{"formula": "the third intermediate in the aqueous cleavage of the Si-N bond of SiF3-NHSiH3 (a cluster model of silicon nitride) by acetic acid", "case": "3 further explicit waters, etchant at 1 mol/L, associative path; at this point: adduct", "xc": "B3LYP-D4/C-PCM", "Si-N bond distance (bond to the leaving group) [angstrom]": 1.953, "Si-O bond length (entering group) [angstrom]": 1.645, "angle of the new bond relative to the bond to the leaving group [deg]": 88}
{"formula": "rutile TiO2 with 2 Ga for Ti and 1 O vacancy in 8 formula units", "case": "lowest arrangement found, (001) film at 0% biaxial strain, space group P1", "xc": "PBEsol", "remark": "not checked against measurements", "minimum Γ-point optical phonon wavenumber (23-atom cell, without LO/TO splitting) [1/cm]": 61, "highest long-wavelength optical phonon frequency (23-atom cell, no longitudinal-transverse splitting) [1/cm]": 834}
{"formula": "Ge", "case": "H at an interstitial site (H_{i}), lowest-energy configuration for each charge state", "xc": "r2SCAN", "trace of the relaxation volume tensor for q = +1, EF at the VBM [Å3]": 12.8, "Ω_rel for q = +1 with EF at the conduction-band minimum [Å3]": 20.2, "gradient of formation energy against tensile biaxial strain, (001) plane, charge +1, p-type limit (EF at VBM) [meV/%]": -74, "rate of change of the formation energy with uniaxial-stress tensile strain along [110], q = +1, Fermi energy at the valence band edge, lowest value over orientations [meV/%]": -51, "maximum strain derivative of the defect formation energy over orientations, uniaxial tension along [110], charge state +1, Fermi level at the VBM [meV/%]": -22}
{"formula": "Mg-substituted wurtzite ZnO (16.7% cation-site substitution)", "case": "(0001)-oriented film at -1% epitaxial strain, biaxial, one Zn40Mg8O48 special quasirandom structure, uniform switching through the hexagonal layered (h-BN-type) phase", "xc": "r2SCAN", "remark": "the same calculation in r2SCAN+rVV10 missed its lab check; real films switch at far lower fields", "intrinsic coercive field from max. dE/dP along the path, forward switching [MV/cm]": 31.7, "intrinsic coercive field from max. dE/dP along the path, backward switching [MV/cm]": 31.6}
{"formula": "gaseous CH2CHNCH2", "xc": "PBE0-D3(BJ)", "permanent electric dipole moment [D]": 1.48, "HOMO energy level [eV]": -7.36, "calculated HOMO–LUMO energy gap [eV]": 6.05, "E_ZPE [kJ/mol]": 192.6, "standard-state entropy at 298 K [J/(mol K)]": 279}
{"formula": "iron–rhenium neutral-atom pair in isolation", "case": "lowest state identified, spin-unrestricted SCF", "xc": "scalar-relativistic r2SCAN", "expectation value of S² at a separation of 1.3 Å": 3.77, "expectation value of S² at a separation of 1.4 Å": 3.78, "expectation value of S² at a separation of 1.5 Å": 3.79, "expectation value of S² at a separation of 1.6 Å": 3.80, "expectation value of S² at a separation of 1.8 Å": 3.81, "expectation value of S² at a separation of 2 Å": 15.87}
{"formula": "CH3NH2* dissociation to CH3NH* + H* on the HfN(100) surface exposing both Hf and N", "xc": "r2SCAN+rVV10//rev-vdW-DF2", "remark": "not checked against measurements; the program warned about an electronic state", "ΔE of reaction with adsorbates at infinite separation [eV]": -0.63}
{"formula": "AlH(MeCp) adsorbed on Al/Sc-terminated Al3Sc(111)", "xc": "rev-vdW-DF2", "remark": "this method missed its lab check", "formation energy with Al(s), CH4(g) and H2(g) as reference states [eV]": 5.07}
{"formula": "beta-Si3N4", "case": "O–C complex (O_{i}–C_{N}), charge +2, spin 1/2, on the N site with 3 Si at a mean 1.73 Å, about C1 symmetry, nucleus: N with 1 C at 1.46 Å and 3 Si at 1.92 to 1.94 Å, 1.46 Å from the atom with the most spin", "xc": "DD-PBE0 on HSE06 geometries", "a_iso(¹⁴N) [MHz]": -2.98, "¹⁴N anisotropic hyperfine constant b (A∥ = a + 2b) [MHz]": 2.24, "¹⁴N nuclear quadrupole coupling constant [MHz]": 2.12, "Voronoi spin population of the atom [electrons]": 0.038}
{"formula": "gaseous Hf(MeCp)(NMe2)", "case": "name: (dimethylamido)(methylcyclopentadienyl)hafnium", "xc": "ωB97M-V//ωB97X-D3(BJ)", "remark": "not checked against measurements; a ground state's spin is unsure; spin-contaminated", "ionisation energy (vertical) [eV]": 6.04, "AIE (cation rearranges) [eV]": 5.46, "EA (vertical) [eV]": 0.20, "adiabatic electron affinity EA_ad [eV]": 0.26}
{"formula": "diamond cubic Si", "sg": "Fd-3m", "case": "B on Si's site next to interstitial Fe, in its lowest form at each charge", "xc": "HSE06", "remark": "a charge isn't stable at this strain", "formation energy relative to the unstrained crystal at -2% biaxial strain in the (001) plane, most stable orientation, defect charge +1, Fermi energy at the valence band edge [meV]": -65, "formation energy relative to the unstrained crystal at +2% biaxial strain in the (001) plane, most stable orientation, defect charge +1, Fermi energy at the valence band edge [meV]": 297}
{"formula": "CHNH2(ads) on NiAl(110) with Al/Ni termination", "xc": "rev-vdW-DF2", "shortest interfacial C–Ni bond, adsorbate C to surface Ni [angstrom]": 1.97, "shortest interfacial C–Al bond, adsorbate C to surface Al [angstrom]": 2.01, "shortest interfacial N–Al bond, adsorbate N to surface Al [angstrom]": 2.00, "d_C–H of the adsorbed species [angstrom]": 1.10, "d_C–N of the adsorbed species [angstrom]": 1.51, "d_N–H of the adsorbed species [angstrom]": 1.03}
{"formula": "amorphous indium gallium zinc oxide with an atomic ratio of In:Ga:Zn = 2:1:1", "case": "O atom (neighbours Ga at 1.87 Å (which has 4 O), Ga at 1.92 Å (4 O), In at 2.15 Å (6 O)), quenched, defect-free, sample ID 7", "xc": "r2SCAN ΔSCF", "remark": "not checked against measurements; a learned potential made the glass", "O 1s binding energy relative to the average for oxygen in the defect-free film [eV]": 0.35}
{"formula": "amorphous indium gallium zinc oxide with an atomic ratio of In:Ga:Zn = 2:1:2", "case": "O atom (neighbours Zn at 1.94 Å (which has 3 O), In at 2.13 Å (4 O), In at 2.16 Å (5 O), In at 2.37 Å (5 O); 2.38 Å from the defect) at an O vacancy holding one H (charge +1; as H on metal; the missing O was bonded to 3 In and 1 Zn; nearest metals Zn at 1.8 Å, In at 2.2 Å, In at 2.4 Å, In at 2.6 Å and In at 3.2 Å)", "xc": "HSE06 ΔSCF on r2SCAN geometries", "remark": "not checked against measurements; a learned potential made the glass; without the cell's charged background, about 0.2 eV higher per unit of positive charge", "O 1s binding energy relative to the average for oxygen in the defect-free film [eV]": 0.16}
{"formula": "orthorhombic TiSi", "sg": "Pnma", "case": "unsupported nanowire of diameter 0.59 nm with its axis along [100], made, 12 atoms per unit cell, composition Ti6Si6, T = 300 K, transport along the wire axis", "xc": "PBEsol on rescaled r2SCAN geometries", "remark": "not checked against measurements; partly reconstructed from the ideal cut; gapped, so only thermal carriers conduct and the value is very unsure", "ballistic Landauer conductance [G₀]": 0.386, "ballistic electrical conductance divided by cross-section area [×10¹⁵ S/m²]": 0.111, "ratio of ballistic conductance per cross-sectional area to that of the bulk": 0.438, "conductivity relative to bulk at the same constant relaxation time": 0.150, "majority-spin fraction of the ballistic conductance [%]": 67}
{"formula": "gaseous CuCl(OH2)", "case": "name: aquachlorocopper", "xc": "ωB97M-V//ωB97X-D3(BJ)", "Cu 4s character of the excess-electron orbital in the fragmented anion [%]": 73, "Cl 3p character of the excess-electron orbital in the fragmented anion [%]": 9, "excess-electron MO character beyond the occupied free-atom AO shells in the dissociated anion [%]": 13, "RMS radius of the excess-electron orbital in the fragmented anion [angstrom]": 2.1}
{"formula": "amorphous SiO2 with 4.1 Si-CH3 per nm²", "case": "C atom (bonded to 3 H and O; C-O 1.43 Å; one of 2 alike) of intact adsorbed Hf(OMe)4, coverage 0.69 per nm²", "xc": "r2SCAN ΔSCF on r2SCAN+rVV10 geometries", "remark": "not checked against measurements; one small patch, and a learned potential made the glass", "C 1s XPS chemical shift from C bound to 3 H and one O in gas-phase hafnium(IV) methoxide [eV]": -0.37, "initial-state part of the C 1s shift (relative to C bonded to 3 H and O in gaseous Hf(OMe)4) [eV]": 0.65, "final-state (screening) part of the C 1s shift (relative to C bonded to 3 H and O in gaseous Hf(OMe)4) [eV]": -1.02}
{"formula": "Mg replacing Al at the 180° (10-10) DW in wurtzite-phase AlN", "case": "motion of a zigzag IDB* constrained to be planar, biaxial basal strain Δa/a = +2%, one defect (q = -1) in each 93 Å² of wall", "xc": "HSE06 on r2SCAN+rVV10 geometries", "remark": "not checked against measurements; uncorrected for its images' field, which can attract the wall", "energy barrier for the domain wall to step through the defect in the easier direction [eV]": 2.376, "migration barrier for the domain-wall step through the defect, harder direction [eV]": 2.583, "largest overall uphill energy for the domain wall to get past the defect, easier of the two directions [eV]": 2.617, "maximum cumulative energy rise as the domain wall passes the defect, harder direction [eV]": 2.642}
{"formula": "hcp Ru(0001) / one sheet of 2H-MoS2 / hcp Ru(0001) junction", "case": "layers from the bottom up, 4:3:4 surface unit cells, at most 1% strain, close-packed rows turned 30° then 30° layer by layer, zigzag rows for the sheet", "xc": "r2SCAN+rVV10", "remark": "an idealized interface", "interlayer spacing (between the 2H-MoS2 and the upper Ru) [Å]": 2.25, "shortest S-Ru distance (between the 2H-MoS2 and the upper Ru) [Å]": 2.37, "shortest Mo-Ru distance (between the 2H-MoS2 and the upper Ru) [Å]": 3.78}
{"formula": "amorphous In-Ga-Zn oxide (In:Ga:Zn = 5:1:6)", "case": "O atom (of a hydroxyl; neighbours In at 2.15 Å (which has 6 O), In at 2.19 Å (6 O), In at 2.37 Å (5 O); H at 0.971 Å; 0.97 Å from the defect) at interstitial H (charge +1; as a hydroxyl; nearest metals In at 2.6 Å, In at 2.6 Å, In at 2.7 Å, In at 2.8 Å and Zn at 3.5 Å), 1 eV broadening, energy scale calibrated to ZnO's measured peak", "xc": "r2SCAN with half a core hole", "remark": "such values missed their lab check; a learned potential made the glass; includes a lasting rearrangement of the glass", "E_onset (O K-edge, σ = 0.25 Mb) [eV]": 533.40, "absorption-weighted mean photon energy ⟨E⟩ at the O K edge from 528 to 548 eV [eV]": 540.01, "O K-edge XAS peak position (1st of 2 peaks) [eV]": 539.5, "photon energy of O K-edge absorption peak 2 of 2 [eV]": 543.1}
{"formula": "Yb(C5H5)3 (solid)", "case": "molecular solid, SG P212121, 4 f.u./primitive cell", "xc": "r2SCAN-D4//rev-vdW-DF2", "remark": "the same calculation in rev-vdW-DF2 missed its lab check on differences between like compounds", "sublimation energy excluding zero-point and thermal contributions [kJ/mol]": 108.1, "enthalpy of sublimation at 298 K [kJ/mol]": 102.4, "D4 dispersion contribution to the static sublimation energy [kJ/mol]": 62.6}
{"formula": "ZrF4(100) in the β phase", "case": "reaction Zr* + 4 F* + 3 SiH4(g) → Zr vacancy + ZrH3F(g) + 3 SiH3F(g) at a top Zr atom (originally bonded to 6 F), 1.54 nm² supercell", "xc": "ωB97M-V//r2SCAN+rVV10", "remark": "r2SCAN+rVV10 missed its lab check on which materials etch", "overall energy of reaction per atom etched [eV]": 6.90}
{"formula": "aqueous cleavage of the Si-N bond of Si(NH2)2F-NHSiH3 (a cluster model of silicon nitride) by water (helped by NH4⁺)", "case": "explicit solvation by 3 further H2O, 1 mol dm⁻³ etchant, by an associative mechanism", "xc": "ωB97M-V/C-PCM//B3LYP-D4", "remark": "this method missed its lab check", "ΔG(INT3, adduct) vs. separated reactants at 25 °C [kJ/mol]": -18.6, "ΔG(TS4) vs. separated reactants (H transfer, 25 °C) [kJ/mol]": -5.9, "G_rel of the 4th intermediate (adduct, 25 °C, separated reactants as reference) [kJ/mol]": -15.3, "Gibbs energy of the fifth transition state relative to the separated reactants (Si-O forms and H transfer, 25 °C) [kJ/mol]": 9.2, "Gibbs free energy of the fifth intermediate (adduct) relative to the separated reactants at 25 °C [kJ/mol]": -28.1, "Gibbs energy of the sixth transition state relative to the separated reactants (2 H transfers, 25 °C) [kJ/mol]": -5.4}
{"formula": "Al(C2H5)(ad) + H(ad) → Al(ad) + C2H6(ad) on Al/Co-terminated CoAl(110)", "xc": "optB88-vdW//rev-vdW-DF2", "remark": "this method puts whole depositions too far uphill", "ΔE of reaction with adsorbates at infinite separation [eV]": 0.80}